{"formula": "BaZrBi₂", "sg": "R-3m, rhombohedral", "xc": "r2SCAN+rVV10", "color coordinate L*": 67, "a* (CIELAB colour)": -1, "b* value": -4, "C*_ab": 4}
{"formula": "Y2PdAu3Al4", "sg": "P-4m2", "xc": "DFT (r2SCAN)", "number of 4d electrons per yttrium atom in filled states": 2.0, "barycentre of the filled part of the Y 4d band referenced to the Fermi energy [eV]": -2.29, "number of 4d electrons per palladium atom in filled states": 9.4, "barycentre of the filled part of the Pd 4d band referenced to the Fermi energy [eV]": -3.48, "number of 5d electrons per gold atom in filled states": 9.5, "barycentre of the filled part of the Au 5d band referenced to the Fermi energy [eV]": -5.76}
{"formula": "AgZnInSe₃", "sg": "Cm, monoclinic", "xc": "r2SCAN+rVV10", "electron DOS mass m_de [m0]": 0.084, "effective DOS N_c (T = 300 K) [cm⁻³]": 6.1e+17, "energy of the next conduction band above the lowest one [eV]": 2.28, "effective mass of a hole (m*_h) [m0]": 0.66, "effective hole mass for density of states calculations [m0]": 2.2, "N_v at 300 K [cm⁻³]": 7.9e+19}
{"formula": "LaZnNiFeO₆", "sg": "Cm, monoclinic", "xc": "r2SCAN+U", "absolute value of eQV_zz/h at the zinc nucleus [MHz]": 6.52, "highest Zn NQR frequency [MHz]": 1.93, "main component V_zz of the EFG tensor at Ni [×10²¹ V/m²]": 0.89, "η of the EFG at Ni": 0.38, "absolute value of eQV_zz/h at the nickel nucleus [MHz]": 3.50, "highest Ni NQR frequency [MHz]": 1.79}
{"formula": "CuMnSb2Se5", "sg": "Cmc21", "xc": "r2SCAN+rVV10", "number of 3d electrons per copper atom in filled states": 9.7, "barycentre of the filled part of the Cu 3d band referenced to the Fermi energy [eV]": -2.44, "number of 3d electrons per manganese atom in filled states": 5.3, "barycentre of the filled part of the Mn 3d band referenced to the Fermi energy [eV]": -3.29, "number of 5s electrons per antimony atom in filled states": 1.9, "barycentre of the filled part of the Sb 5s band referenced to the Fermi energy [eV]": -8.88}
{"formula": "SrPdCuAs₂", "sg": "P4/nmm, tetragonal", "xc": "DFT (r2SCAN)", "mean Bader charge on strontium atoms [e]": 1.42, "mean Bader charge on palladium atoms [e]": -0.31, "mean Bader charge on copper atoms [e]": 0.03, "mean Bader charge on arsenic atoms [e]": -0.57}
{"formula": "CaAgGa₆", "sg": "P4/mmm, tetragonal", "xc": "DFT (r2SCAN)", "mean Bader charge on calcium atoms [e]": 1.42, "mean Bader charge on silver atoms [e]": -0.57, "mean Bader charge on gallium atoms [e]": -0.14}
{"formula": "YAlSn₂", "sg": "P4/mmm, tetragonal", "xc": "DFT (r2SCAN)", "density of states at the Fermi energy [per eV per atom]": 0.40}
{"formula": "Ca₄Mg₃In₂", "sg": "P-3m1, trigonal", "xc": "DFT (r2SCAN)", "mean Bader basin volume V_Bader of Ca [Å^3]": 17.0, "mean Bader basin volume V_Bader of Mg [Å^3]": 29.1, "mean Bader basin volume V_Bader of In [Å^3]": 53.8}
{"formula": "Ca2YTe3", "sg": "Immm", "xc": "r2SCAN+rVV10", "400–700 nm absorption cross section per volume of a sphere in water in the small-particle limit [μm²/μm³]": 3.6, "700–1350 nm absorption cross section per volume of a sphere in water in the small-particle limit [μm²/μm³]": 20}
{"formula": "CaAuIn4", "sg": "Pmma", "xc": "DFT (r2SCAN)", "mean Bader charge on calcium atoms [e]": 1.39, "mean Bader charge on gold atoms [e]": -1.12, "mean Bader charge on indium atoms [e]": -0.07}
{"formula": "C₁₁H₁₄ClN₃O₃S", "sg": "P-1, triclinic", "xc": "r2SCAN+rVV10", "number of 2p electrons per nitrogen atom in filled states": 3.3, "mean energy of the filled nitrogen 2p states measured from the valence band edge [eV]": -6.09, "number of 3p electrons per sulfur atom in filled states": 3.7, "mean energy of the filled sulfur 3p states measured from the valence band edge [eV]": -3.62, "number of 3p electrons per chlorine atom in filled states": 5.7, "mean energy of the filled chlorine 3p states measured from the valence band edge [eV]": -1.43}
{"formula": "Sr₃Ni₃Ga₈", "sg": "Immm, orthorhombic", "xc": "DFT (r2SCAN)", "400–700 nm absorption cross section per volume of a sphere in water in the small-particle limit [μm²/μm³]": 17, "700–1350 nm absorption cross section per volume of a sphere in water in the small-particle limit [μm²/μm³]": 5.3}
{"formula": "Li₂EuSiO₄", "sg": "I-42m, tetragonal", "xc": "DFT (r2SCAN)", "volume [A^3/atom]": 11.1}
{"formula": "Zr₂Cr₃₀P₁₉", "sg": "P-6, hexagonal", "xc": "DFT (r2SCAN)", "compression modulus [GPa]": 114}
{"formula": "ScMg2ZrAg2Au2", "sg": "P-4m2", "xc": "DFT (r2SCAN)", "real part of the dielectric constant at a wavelength of 633 nm": -3.2, "imaginary part of the dielectric function at 633 nm": 12}